{"compound": "tetragonal BaCuAlSi2", "space_group": "I-4m2, no. 119", "method": "HSE06 hybrid DFT", "volume [Å³/atom]": 19.8}
{"compound": "rhombohedral Cd7Se3Te4", "space_group": "R3m, no. 160", "method": "r2SCAN meta-GGA", "density [g/cm³]": 5.613, "mean distance to the nearest neighbour [Å]": 2.729, "lattice constant a [Å]": 4.511, "lattice constant c [Å]": 77.27, "mean distance from the Cd site to its 4 nearest neighbours [Å]": 2.764}